Simulation summary

| Compound | Space group | Theory | Remark | Mixing energy relative to Hf2N2O and Hf2N2S in the I4/mmm structure [meV per atom] |
|---|---|---|---|---|
| Hf4 N4 O1 S1 | Cmmm, no. 65 | WC | doubtful: it includes the strain energy of another functional's geometry | 67.49 |